Calculated properties

Crystal  Case  Method  Remark  Result
amorphous phase of In-Ga-Zn-O with 2:3:1 cation stoichiometry  O atom (bonded to 2 In and 1 Zn; 2.80 Å from the defect) at interstitial H (charge -1; as H on metal; nearest metals Ga at 1.7 Å, Zn at 1.8 Å, Ga at 2.7 Å, Ga at 3.1 Å and In at 3.2 Å)  LAK on r²SCAN geometries  such values missed their lab check; a learned potential made the glass; usually not the lowest form at this charge  C_Q(¹⁷O) 6.08 MHz
a single Co adatom on two layers of pseudomorphic Pt on Ir(111)  -  r²SCAN+rVV10  this method missed its lab check on metal adatoms; the added element's arrangement is assumed  atomic adsorption energy with respect to the isolated atom (negative means binding) -3.992 eV